Computed values

In$_{2}$GaAlAs$_{2}$P$_{2}$ (Pmm2) by PBE => mean distance from P to its 4 nearest neighbours 2.502 Å
Al4N2SbP (Pm) by r2SCAN => mean distance from P to its 4 nearest neighbours 2.398 Å, mean distance from Sb to its 4 nearest neighbours 2.592 Å
In$_{4}$Al$_{4}$As$_{3}$PBi$_{4}$ (Imm2) by PBEsol => mean distance from P to its 4 nearest neighbours 2.533 Å
Cd$_{2}$AsPTe$_{6}$ (Cm) by PBE+D3(BJ) => mean distance from P to its 4 nearest neighbours 2.443 Å, mean distance from As to its 4 nearest neighbours 2.532 Å
TlTiPSe5 (C2/m) by PBE => mean distance from P to its 4 nearest neighbours 2.229 Å
GaAlP$_{2}$ (Cm) by r2SCAN => mean distance from P to its 4 nearest neighbours 2.367 Å
Rb$_{2}$Cu$_{2}$Ti$_{2}$P$_{3}$N (Fmm2) by PBEsol => mean distance from P to its 4 nearest neighbours 2.356 Å
Ga$_{3}$Al$_{3}$Sb$_{2}$P$_{4}$ (Cm) by PBEsol => mean distance from P to its 4 nearest neighbours 2.384 Å, mean distance from Sb to its 4 nearest neighbours 2.616 Å
In$_{5}$GaAs$_{3}$P$_{3}$ (Pm) by LDA => mean distance from P to its 4 nearest neighbours 2.511 Å, mean distance from As to its 4 nearest neighbours 2.569 Å
InGaPSb (Pm) by PBEsol => mean distance from P to its 4 nearest neighbours 2.500 Å
In$_{2}$Al$_{3}$As$_{2}$P$_{3}$ (Cm) by PBEsol => mean distance from P to its 4 nearest neighbours 2.441 Å, mean distance from As to its 4 nearest neighbours 2.525 Å